First-principles data

Task: estimate the r2SCAN result for Sr2Cu3ZnGa4 (P-4m2).
Answer: average volume per atom 19.0 Å³ per atom

Task: estimate the r2SCAN+rVV10 shifted to the HSE06 gap result for monoclinic BiI2Cl (C2/m, #12).
Answer: static refractive index n(0) 2.39, high-frequency dielectric constant ε_∞ 5.71, 589 nm refractive index 2.59, birefringence in the long-wavelength limit 0.256, birefringence at a wavelength of 589 nm 0.363 and Abbe's number 8.7

Q: What does r2SCAN+U+rVV10 give for Na3Tl3VCl8 (R-3m)?
A: The theoretical bandgap energy is 1.83 eV.

Q: What does r2SCAN+rVV10 give for monoclinic Y3CTe2 (C2/c, #15)?
A: The n(Y 4d) per atom summed over filled states is 2.0, the n(C 2p) per atom summed over filled states is 3.4, the mean energy of the filled carbon 2p states measured from the Fermi level is -2.26 eV, the n(Te 5s) per atom summed over filled states is 1.6, the mean energy of the filled tellurium 5s states measured from the Fermi level is -12.46 eV and the n(Te 5p) per atom summed over filled states is 4.5.